clean Ru(0001), reaction Ru(EtCp)2 → C14H17Ru* + H* (by C-H scission; Ru(EtCp)2 = bis(ethylcyclopentadienyl)ruthenium) at a full inhibitor layer of isopropanol (bound by iPrOH → C3H7O* + ½ H2; 3.8 per nm²), A = 1.57 nm² per cell by optB88-vdW//r2SCAN+rVV10 (remark: not checked against measurements; an unconfirmed saddle; the inhibitors move aside, over an unknown barrier) -> apparent barrier (transition state vs. separated reactants) 0.64 eV, activation barrier relative to the adsorbed state 1.44 eV, change in transition-state energy on inhibition, inhibited minus uninhibited, most favourable site on each surface 2.31 eV
a-Si3N4 with an areal density of 4.3 per nm² for NH2 and 4.3 per nm² for NH, reaction N-H* + HfCl4 → N-HfCl3* + HCl at a full inhibitor layer of acetylacetone (enol) (bound by Hacac + NH2* → C5H7O2* + NH3; 3.4 per nm²), less one molecule per cell,, A = 1.16 nm² per cell by ωB97M-V//r2SCAN+rVV10 (remark: not checked against measurements; from a constrained structure, not a true saddle; its edge-sharing tetrahedra may be unusually reactive; one patch of a glass that a learned potential made; the slab has a lower form) -> apparent barrier (transition state vs. separated reactants) -0.43 eV, activation barrier relative to the adsorbed state 1.13 eV, change in transition-state energy on inhibition, inhibited minus uninhibited, most favourable site on each surface 0.90 eV
clean Cu(100), reaction HfCl4 → HfCl3* + Cl* at a full inhibitor layer of (dimethylamino)trimethylsilane (bound by SiMe3(NMe2) → SiC5H14N* + ½ H2; 2.0 per nm²), A = 1.01 nm² per cell by rev-vdW-DF2//r2SCAN+rVV10 (remark: not checked against measurements; the inhibitors move aside, over an unknown barrier; the top may be a constrained point on the way into the layer) -> apparent barrier (transition state vs. separated reactants) 0.30 eV, change in transition-state energy on inhibition, inhibited minus uninhibited, most favourable site on each surface 1.11 eV
amorphous Al2O3 with 7.2 OH/nm², reaction O-[C4H12NSi]* + MoF6 → O-MoF5* + [C4H12NSi]F at a full inhibitor layer of bis(dimethylamino)dimethylsilane (bound by SiMe2(NMe2)2 + H* → SiC4H12N* + C2H7N; 1.8 per nm²), A = 1.11 nm² per cell by HSE06-D3(BJ)//r2SCAN+rVV10 (remark: not checked against measurements; an unconfirmed saddle; one patch of a glass that a learned potential made; the slab has a lower form) -> apparent barrier (transition state vs. separated reactants) -0.25 eV
amorphous HfO2 with 6.7 OH/nm², reaction O-H* + MoO2Cl2 → O-MoO2Cl* + HCl at a full inhibitor layer of acetylacetone (enol) (bound by Hacac + OH* → C5H7O2* + H2O; 3.3 per nm²), A = 1.19 nm² per cell by r2SCAN+rVV10 (remark: not checked against measurements; from a constrained structure, not a true saddle; one patch of a glass that a learned potential made) -> apparent barrier (transition state vs. separated reactants) 0.18 eV, activation barrier relative to the adsorbed state 0.85 eV, change in transition-state energy on inhibition, inhibited minus uninhibited, most favourable site on each surface 1.29 eV
clean W(110), reaction [C5H7O2]* + Hf(OtBu)4 → OtBu* + [C5H7O2]Hf(OtBu)3* (Hf(OtBu)4 = tetrakis(tert-butoxo)hafnium) at a full inhibitor layer of acetylacetone (enol) (bound by Hacac → C5H7O2* + ½ H2; 2.7 per nm²), A = 1.48 nm² per cell by optB88-vdW//r2SCAN+rVV10 (remark: not checked against measurements; from a constrained structure, not a true saddle) -> apparent barrier (transition state vs. separated reactants) 4.73 eV, activation barrier relative to the adsorbed state 5.86 eV
TiN(111), with a full layer of O in the places of the next N, and H on one O in three, reaction O-H* + MoO2Br2 → O-MoOBr2(OH)*, 0.93 nm² cell by RPBE//r2SCAN+rVV10 (remark: r2SCAN+rVV10 missed its lab check on barriers) -> apparent barrier (transition state vs. separated reactants) 0.06 eV
amorphous SiO2 with 4.1 OH/nm², reaction O-H* + HfCl4 → O-HfCl3* + HCl at a full inhibitor layer of (dimethylamino)trimethylsilane (bound by SiMe3(NMe2) + H* → SiC3H9* + C2H7N; 2.8 per nm²), less one molecule per cell,, A = 1.45 nm² per cell by r2SCAN+rVV10 (remark: not checked against measurements; one patch of a glass that a learned potential made; the slab has a lower form) -> apparent barrier (transition state vs. separated reactants) -0.22 eV, activation barrier relative to the adsorbed state 0.69 eV, change in transition-state energy on inhibition, inhibited minus uninhibited, most favourable site on each surface 0.51 eV, reaction energy from the separated reactants to the adsorbed products -0.52 eV, reaction energy from the separated reactants to the separated products -0.03 eV